Calculated properties

Compound; Symmetry; Case; Method; Remark; Result; experiment
Sc3Hf2ZrIr6; Cmmm; -; optB88-vdW; doubtful: it includes the strain energy of another functional's geometry; E_form -1.04 eV atom⁻¹; -
ZrAu2; -; (110) film, about 10 Å thick, with Ag for the outermost Au; WC; -; E_vac − EF 4.43 eV; -
TlMo2O2Cl7; P-1; neutral V_O (site 1 of 2), 24-atom simulation cell; HSE06; -; "calculated energy gap between occupied and unoccupied states 1.814 eV; total spin moment per cell 6 μB; max. atomic spin moment ms 2.471 μB"; -
CeNiZn; P-62m; neutral V_Ni (9-fold site), 27-atom simulation cell; r²SCAN; -; "average outward relaxation of the first-neighbor shell around the defect 0.028 Å; maximum host-atom displacement 0.109 Å"; -
Nb2WMo4; R3m; Mn_Mo (next to 4 Mo and 4 Nb), 1 of 16 replaced; r²SCAN; doubtful: a missing or small moment may come from starting with too little spin, or none; energy of substitution 0.90 eV; -
ordered Sc0.5In0.5N; Pmc21; (010) surface, slab thickness = 6.1 Å; LDA; doubtful: it includes the strain energy of another functional's geometry; surface energy 1.36 J/m^2; -
Fe3Ga2; R-3m; -; PBEsol; -; "DOS within ~0.2 eV of EF 0.624 states/eV per atom; spin polarization P close to the Fermi level -33.19 %; max. atomic spin moment ms 2.258 μB"; -
discandium carbide; P-3m1; Zr_Sc, 1 of 18 replaced; r²SCAN; -; DOS within ~0.4 eV of EF 0.756 states/eV per atom; -
graphite (C); P63/mmc; Co substituting for C (site 1 of 2), 6.25% Co; AK13; -; "power reflection coefficient at 589 nm 16.44 %; refractive index at a wavelength of 589 nm 1.811; extinction coefficient k at 589 nm 0.876; refractive index at a wavelength of 193 nm 0.667; extinction coefficient k at 193 nm 0.804"; -
CN; Pnnm; -; DSH; -; "calculated largest spacing between adjacent energy levels near the Fermi level 5.970 eV; calculated energy gap between occupied and unoccupied states 5.970 eV"; -
ordered CdSe0.375Te0.625; Cm; Bi_Te (site 2 of 3), 1 of 10 replaced; r²SCAN; -; "lattice parameter along the a axis 8.946 Å; b 18.16 Å; lattice constant c 7.855 Å; average of the 4 shortest interatomic distances from the doping site 2.851 Å; atomic volume change ΔΩ/Ω0 0.328 %"; -
zincblende scandium(III) nitride; -; -; LDA; -; "longitudinal sound velocity vl (polycrystalline) 7.891 km s⁻¹; transverse elastic wave velocity in the polycrystal 3.600 km s⁻¹; θD from elastic constants 503.1 K"; ScN (Fm-3m): Debye temperature 721 K
Pb7SnSe3Te5; P1; Sb_Pb (site 2 of 7), 1 of 14 replaced; rev-vdW-DF2; doubtful: it includes the strain energy of another functional's geometry; energy of substitution 1.39 eV; -
Sc2In3; P4/m; -; PET-OMAD-S (machine-learned potential); -; average volume per atom 22.0 Å³/atom; -
Y2ZrZn3; P-3m1; (10-10) surface, 4.2 Å film; AM05; doubtful: it includes the strain energy of another functional's geometry; surface energy 1.62 J/m^2; -
HgSnS; P3m1; (11-20) surface, 3.9 Å film; HSE06; -; electron affinity 3.55 eV; -